PbCd2SeTe2 (space group P3m1, #156) | HLE17 | computed minimum direct band gap 1.583 eV
Ca3AlO4F (space group I4/mcm, #140) | HSE | computed minimum direct band gap 6.840 eV
SrSnOSe2 (space group P212121, #19) | HSE | computed minimum direct band gap 2.578 eV | orientationally averaged effective hole mass (harmonic average) 0.754 m₀
Pb2BiTaO6 (space group C2/m), -1% biaxial strain in the (100) plane | HSE06@PBE | computed minimum direct band gap 3.228 eV
Pb4MgSe3Te2 (space group R-3m) | DFT-LDA | computed minimum direct band gap 0.569 eV
MgCd3SSe3 (space group P3m1, #156), biaxial ε_∥ = -1.5%, (0001) plane | r2SCANh | computed minimum direct band gap 2.043 eV
LiSbO2 (space group P4/nmm) | mBEEF | computed minimum direct band gap 1.150 eV
perfluoroethylene (C2F4) (space group P21/c, #14), under 2 GPa pressure | B1WC | computed minimum direct band gap 6.657 eV
ZrSnPt2Se8 (space group P1), -1% biaxial strain in the (001) plane | r2SCAN+rVV10 | computed minimum direct band gap 0.991 eV
KMg4PAs2 (space group P4/mmm, #123), under 2 GPa pressure | QSGW | computed minimum direct band gap 2.017 eV
SeO2 (space group P42/mbc) | BLYP+D3 | computed minimum direct band gap 3.718 eV
Zr2TiS4Se2 (space group P3m1, #156), under uniaxial strain of +1% in the [11-20] direction | HSE06+D3 | computed minimum direct band gap 0.749 eV | strain energy per atom 0.797 meV atom⁻¹ | uniaxial tensile stress (negative in compression) 1.207 GPa
Sc6WO12 (space group R-3, #148), uniaxial strain ∥ [1-100]: +2%, transverse dimensions constant | HSE | computed minimum direct band gap 4.809 eV | strain energy per atom 3.431 meV atom⁻¹ | uniaxial tensile stress (negative in compression) 5.210 GPa
LiTiPtGa (space group F-43m), on the lattice of LiZrPtGa | HSE | computed minimum direct band gap 1.986 eV | orientationally averaged effective hole mass (harmonic average) 0.893 m₀ | median optical transition energy 3.141 eV
Ge4SeTe3 (space group Cm, #8) | B1WC | computed minimum direct band gap 0.882 eV
Mg2Pb5S5Se2 (space group Cm, #8), under uniaxial strain of -2% in the [010] direction | HSE | computed minimum direct band gap 1.292 eV